crystal	space group	system	method	remark	top zone-centre optical mode [1/cm]
SrPt$_2$ZnIn	I$\bar{4}$m2, #119	-	PBEsol	without LO-TO splitting	171
BaIn$_2$P$_2$	R$\bar{3}$m, #166	-	r²SCAN	without LO-TO splitting	268
Y3GaC	Pm-3m	-	HSE06	doubtful: differences from other cells or methods may come from unequal k-meshes, smearings or other settings; without LO-TO splitting	360
Ca$_2$Cu$_2$AsSb	P$\bar{6}$m2, #187	(10$\bar{1}$0)-plane biaxial strain: +1.2%	r²SCAN	without LO-TO splitting	234
Rb$_3$Ag$_3$Sb$_2$	R$\bar{3}$m, #166	-	PET-OMat-S (machine-learned potential)	without LO-TO splitting	186
Pb$_6$MgSe$_7$	I4/mmm, #139	lattice fixed to that of Pb$_6$CdSe$_7$	r²SCAN	without LO-TO splitting	264
TlYTe2	R3m	-	BLYP	without LO-TO splitting	156
Al$_4$P$_3$As	R3m, #160	(0001)-plane biaxial strain: -1%	r²SCAN	without LO-TO splitting	471
AgLi$_2$PS$_4$	I$\bar{4}$2m, #121	sheared by +4.5% between the [100] and [001] axes	PET-OMat-S (machine-learned potential)	without LO-TO splitting	510
SrCa$_3$S$_4$	P4/mmm, #123	-	PBEsol	without LO-TO splitting	285
BaLaF5	C2/c	-	PET-MAD-S 1.6 (machine-learned potential)	without LO-TO splitting	407
Sn$_2$SiS$_2$Se$_4$	P3m1, #156	at a pressure of 2 GPa	HSE06+D3	without LO-TO splitting	474
NbAu2Ag	P4/mmm	-	PBEsol	without LO-TO splitting	201
Ti$_2$W$_3$	R$\bar{3}$m, #166	(0001)-plane biaxial strain: +2%	PBEsol	without LO-TO splitting	269
ScZrSi$_2$Bi$_2$	P4mm, #99	-	LDA	without LO-TO splitting	313
CuHg$_2$AlS$_4$	I$\bar{4}$, #82	-	r²SCAN	without LO-TO splitting	431